PET-OMat-S+D3(BJ) (machine-learned potential) predicts that a neutral Sr vacancy defect (Vac_Sr) in tetragonal SrTiO3 [I4/mcm, #140] (relative to the pure elements, supercell of 30 atoms) has an E_f of 9.05 eV.
PBE+D3 gives a neutral K vacancy defect (Vac_K) in KHgAs [P6_3/mmc, #194] (relative to the pure elements, supercell of 24 atoms) (remark: doubtful: it includes the strain energy of another functional's geometry) an E_f of 2.37 eV.
PET-OMat-S (machine-learned potential) predicts that a neutral Al vacancy defect (Vac_Al) (site 2 of 2) in LaAlO3 [Cmcm, #63] (relative to the pure elements, supercell of 30 atoms) has an E_f of 11.69 eV.
PBE+D4 predicts that a neutral Ga vacancy defect (Vac_Ga) in GaAlS3 [P-1, #2] (relative to the pure elements, supercell of 30 atoms) (remark: doubtful: it includes the strain energy of another functional's geometry) has an E_f of 4.07 eV.